Computed values

At the DFT (r2SCAN) level, LiYRuH<sub>6</sub> (No. 216) shows a computed least direct gap of 3.06 eV.
At the DFT (r2SCAN) level, TiPd<sub>5</sub>Al<sub>4</sub> (No. 123) shows a field gradient Vzz (Ti) of 1.02 ×10²¹ V/m², a field gradient's asymmetry (Ti) of 0.00, a quadrupole coupling size (Ti) of 6.11 MHz and a highest NQR line (Ti) of 1.31 MHz.